Computed values

- interstitial N at the (110) twin boundary in MnP-type NiSi, most stable site, one solute atom per 0.68 nm²: r2SCAN shortest N-Si distance from the solute 1.76 Å, shortest N-Ni distance from the solute 1.95 Å, Bader charge of the N solute -2.23 e, Voronoi volume of the N solute 8.4 Å³
- zirconium dioxide [Pca21], Mg at an interstitial site: r2SCAN with HSE06 band edges + a polaron self-interaction correction (remark: the carriers may be the host's own; a lower state may be missing; a charge may not be stable) zero phonon line (hole capture at charge +1) 4.56 eV, relaxation energy (hole capture at charge +1) 1.09 eV, mean phonon energy (hole capture at charge +1) 58 meV, lower bound on the Huang Rhys factor (hole capture at charge +1) 18.8, classical barrier to nonradiative capture (hole capture at charge +1) 2.76 eV, emission width at 300 K (hole capture at charge +1) 0.66 eV
- c-silicon, Cl at an interstitial site adjacent to substitutional Te, charge +1, atom: Te with 6 Si at 2.54 to 3.04 Å and 1 Cl at 2.73 Å, part of the defect: PBEsol ΔSCF on r2SCAN geometries (remark: such values missed their lab check, which had only other elements; one k-point can split like atoms by about 0.3 eV) core-level Te 3d binding-energy shift (relative to Te on Si's site at charge +2) -1.20 eV
- isolated neutral B–Ne diatomic system, lowest electronic state found, unrestricted calculation: scalar-relativistic Hartree-Fock (remark: unlike r2SCAN's) net number of unpaired spins (0.07 Å apart) 3, net number of unpaired spins (0.1 Å apart) 3, net number of unpaired spins (0.125 Å apart) 3
- the gas-phase silylation CoCp(CO)2 + SiH4 → Co(SiH3)(CO)2 + CpH: ωB97X-D3(BJ) activation entropy at 298 K and 1 bar (from separated reactants, triplet path) -108.4 J/(mol K), zero-point contribution to the activation enthalpy (from separated reactants, triplet path) -10.3 kJ/mol
- anatase TiO2 [I41/amd], Ge on Ti's site, charge +1, spin 1/2, about Cs symmetry, nucleus: Ge with 6 O at 1.83 to 1.97 Å, part of the defect, 1.97 Å from the atom with the most spin: HSE06 (remark: the isotropic part lacks core polarization) isotropic ⁷³Ge hyperfine coupling a 6.92 MHz, axial ⁷³Ge hyperfine coupling b (A∥ = a + 2b) 0.24 MHz
- the reaction Al(CH3CH(CH2)CH3)2* + CuCl* → Al(CH3CH(CH2)CH3)2Cl* + Cu* on Al-terminated θ-CuAl2(001): harmonic transition-state theory on optB88-vdW//rev-vdW-DF2 (remark: the same calculation in rev-vdW-DF2 missed its lab check on barriers; the surface itself rearranges; the saddle has no imaginary mode on a rigid slab) log10 of the backward rate constant in s⁻¹ (300 °C, per site at unit coverages) 5.9
- Cu(111) (clean surface), reaction [C4H9S]* + AlMe2(OiPr) → Me* + [C4H9S]AlMe(OiPr) (AlMe2(OiPr) = isopropoxodimethylaluminium) at a full inhibitor layer of butanethiol (bound by BuSH → C4H9S* + ½ H2; 6.1 per nm²), 1.48 nm² periodic slab, gas held at 10 Pa: transition-state theory on optB88-vdW//r2SCAN+rVV10 (remark: not checked against measurements; from a constrained structure, not a true saddle; the final products' energy is unknown; with estimated vibrations) log10 of the net rate per site in s⁻¹, ignoring competing reactions (150 °C) -40.3, log10 of the net rate per site in s⁻¹, ignoring competing reactions (250 °C) -32.9, log10 of the net rate per site in s⁻¹, ignoring competing reactions (350 °C) -27.9